DFT results

cubic HfCa6Se2S6 (Fm-3m) by DFT-PBEsol => bulk modulus B 52 GPa
MoTa4, slab model of the (001) surface, approx. thickness: 8 Å, orientation: {100} (parent cubic basis), substitution: V for outermost Ta by LDA (VWN) => mean density of states in a window of roughly ±0.2 eV centred on EF 1.061 states/eV per atom
hexagonal Pd6Ge2Sb(10-10) surface (P-62m), thickness t = 18.5 Å by DFT-r2SCAN => work function φ 4.60 eV
CsCl-type LuCd (Pm-3m), (110) surface, 15.3 Å film by rev-vdW-DF2 => calculated energy gap 0.00 eV
hexagonal MoZnN2(11-20) surface (P63mc), thickness t = 7.2 Å by SG4 (remark: doubtful: the gap is so narrow that the bands may be crossed or inverted) => calculated energy gap 0.03 eV
tetragonal BiUTe (P4/nmm) by DFT-PBEsol => mean density of states in a window of roughly ±0.2 eV centred on EF 2.521 states/eV per atom, near-EF spin polarization 89.48 %, maximum spin magnetic moment on a single atom 2.430 Bohr magnetons
Ba3Zr2TiO9 (P-3m1), neutral Ba interstitial, 30-atom cell, from the pure elements by DFT-PBEsol => defect formation enthalpy ΔHf 7.28 eV
Co7Nb2, slab model of the (001) surface, around 12 angstroms thick, outermost cobalt swapped out for nickel by WC => mean density of states in a window of roughly ±0.2 eV centred on EF 1.192 states/eV per atom, near-EF spin polarization -33.66 %, maximum spin magnetic moment on a single atom 0.960 Bohr magnetons
monoclinic Ga2Al3InPAs5 (Cm) by DFT-PBEsol => formation energy -0.36 eV per atom
monoclinic Mo7W5 (P2/m), neutral missing W atom (site 3 of 4), 24 atoms per supercell by r²SCAN+D3(BJ)-ATM => mean density of states in a window of roughly ±0.4 eV centred on EF 0.528 states/eV per atom
orthorhombic Mo3Ti(100) surface (Cmmm), thickness t = 9.4 Å by EAM (force field) => surface energy per unit area 2.24 J/m^2
YPd2Si (Pnma) by DFT-PBEsol => mean density of states in a window of roughly ±0.4 eV centred on EF 0.413 states/eV per atom
orthorhombic SnSeTe(110) surface (Pnma), thickness t = 7.8 Å by DFT (LDA) => mean density of states in a window of roughly ±0.2 eV centred on EF 0.401 states/eV per atom
Ca4H2F2BrCl3 (Fmm2) by r²SCAN+D3(BJ) => formation energy -2.65 eV per atom
tetragonal Al4RhIr3(100) surface (I4/mmm), thickness t = 10.6 Å by DFT-r2SCAN (remark: doubtful) => mean density of states in a window of roughly ±0.2 eV centred on EF 0.297 states/eV per atom
tetragonal Bi5Ba8Te (I-4), Mn at the Bi position (site 2 of 2), 1 out of 10 by PET-OMat-S (machine-learned potential) => energy of substitution 3.65 eV